DFT results

Ti2SnO6 (P-31m) by r²SCANh => calculated band gap 3.29 eV
LiYSiO4 (P21/c) by r2SCAN meta-GGA => ΔHf -3.27 eV/atom
monoclinic GeSiS3(100) surface (P21/c, monoclinic) by r2SCAN meta-GGA => E_vac − E_VBM 6.17 eV
Tc2Fe3Al3 (Immm) by r2SCAN meta-GGA => ΔHf -0.17 eV/atom
orthorhombic Sc6MgIr5 (Immm, orthorhombic) by r2SCAN meta-GGA => magnetic moment 0.00 Bohr magnetons per atom
trigonal Ba6PtAg (P-31c, trigonal) by r2SCAN meta-GGA => theoretical density 4.40 g/cc, E_compound − E_competing phases 14 meV atom⁻¹, cohesive energy per atom 2.94 eV/atom, N(EF) 0.68 per eV per atom
Bi4In2Se9 (P-3c1), (01-11) surface by r²SCAN+rVV10 => γ_surf 0.37 J/m^2
orthorhombic MgCd2S3 (Cmc21, orthorhombic) by full matrix elements in PBEsol, on HSE06's bands => hole mobility calculated with full matrix elements 18 cm²/Vs
orthorhombic SiTeS (Pbcm, orthorhombic), temperature: 600, bands: hse06, carriers: electrons, doping: 19 by phonons at Γ and the response to a field (r²SCAN) => static relative permittivity supplied to AMSET 6.1, effective POP energy 51 meV
tetragonal Lu2RuCu3Si4 (P-4m2, tetragonal) by r2SCAN meta-GGA => volume 15.2 Å3/atom
tetragonal MnCu(001) surface (P4/mmm, tetragonal) by r2SCAN meta-GGA => γ_surf 1.81 J/m^2
orthorhombic AcCu2Al5 (Immm, orthorhombic) by r2SCAN meta-GGA => ΔHf -0.38 eV/atom
orthorhombic NaEu2S3 (Immm, orthorhombic) by r2SCAN meta-GGA => absorption length at 30.4 nm (TDDFT) 29.5 nm, absorption length at 58.4 nm (TDDFT) 20.7 nm, R(30.4 nm) from TDDFT 0.58 %, R(58.4 nm) from TDDFT 2.1 %
AlGeP (P3m1) by r2SCAN meta-GGA => ΔHf -0.43 eV/atom
Sr5Nb4O15 (P-3c1) by r²SCAN+rVV10 => compression modulus 136 GPa
rhombohedral Ti8O13 (R-3, rhombohedral) by r2SCAN meta-GGA => shear modulus μ 83 GPa, Young's modulus 215 GPa
orthorhombic CsErCdTe3 (Cmcm, orthorhombic) by r2SCAN meta-GGA => theoretical density 5.81 g/cc, E_compound − E_competing phases -16 meV atom⁻¹ [experimental value: density 6.016 g/cm³ (orthorhombic, X-ray density)]
Sc5Al3 (C2/m), (111) surface by r2SCAN meta-GGA => work function 3.34 eV
tetragonal Zn2PI (I-42d, tetragonal) by Boltzmann equation in r²SCAN => proportion of κL due to wave-like phonon tunnelling at 300 K (Boltzmann equation, r2SCAN) 17.54 %, κph anisotropy ratio (max/min, 300 K, r2SCAN-BTE) 1.08, r2SCAN BTE phonon thermal conductivity κph in the direction of poorest heat conduction at 300 K 1.05 W/m-K, mean relative spectral width of the phonon modes at 300 K from Boltzmann transport theory at the r²SCAN level 4.28 %, orientation-averaged phonon thermal conductivity at 300 K from r²SCAN Boltzmann transport calculations 1.07 W/m-K
rhombohedral Mg2AlCr3S8(01-15) surface (R-3m, rhombohedral) by r2SCAN meta-GGA (remark: may be polar) => γ_surf 0.86 J/m^2
In2AsP (P-4m2) by r²SCAN+rVV10 => volume 26.8 Å3/atom
Li3YSb2 (P-3m1) by r2SCAN meta-GGA => ΔHf -0.98 eV/atom
rhombohedral Mo2O3 (R-3c, rhombohedral) by r²SCANh => calculated band gap 0.20 eV
In5As3S3 (Cm) by r2SCAN meta-GGA => theoretical density 4.81 g/cc, E_compound − E_competing phases 29 meV atom⁻¹, cohesive energy per atom 3.21 eV/atom
HfZr2N (Cmc21) by derived from Eliashberg theory (on r²SCAN's linear response, with PBEsol's spin-orbit correction) => depairing critical current density in the clean limit 0.00 MA/cm²
orthorhombic ZrFeCo (Imma, orthorhombic) by r2SCAN meta-GGA => magnetic moment 0.93 Bohr magnetons per atom
rhombohedral Sb2Se3 by HSE06 hybrid DFT => calculated band gap 0.33 eV [experimental value: Sb2Se3 (orthorhombic, Pnma): band gap 1.2 eV (0 K, approximate)]
SiTe2 (Ibam) by HSE06 hybrid DFT => calculated band gap 0.77 eV
monoclinic Sr2VBr6 (C2/m, monoclinic), temperature: 300, mass of: Br, mass: 35.5 by Boltzmann equation in r²SCAN+U+rVV10, with Br's mass set to 35.5 => max/min anisotropy of κ_lat at 300 K from the r2SCAN+U phonon BTE with mass substitution on one element 2.58, mean relative phonon linewidth at 300 K (BTE, r2SCAN+U, one element's mass changed) 2.10 %, interband tunnelling share of the lattice thermal conductivity at 300 K (Boltzmann equation, r²SCAN+U, modified mass for one element) 5.00 %, four-phonon scattering fraction for heat-carrying phonons at 300 K (BTE, r2SCAN+U, one element's mass changed) 10.0 %, mean free path above which phonons carry half of the heat at 300 K (Boltzmann transport equation, r²SCAN+U, altered mass for one element) 24.7 nm
orthorhombic Zr3N4 (Pnma, orthorhombic) by r2SCAN meta-GGA => high-frequency dielectric constant ε∞ (r2SCAN) 9.66
cubic Al12Si (Im-3, cubic) by r2SCAN meta-GGA => volume 16.6 Å3/atom
monoclinic Sc6CP2(10-3) surface (P21/c, monoclinic) by r2SCAN meta-GGA => work function 3.34 eV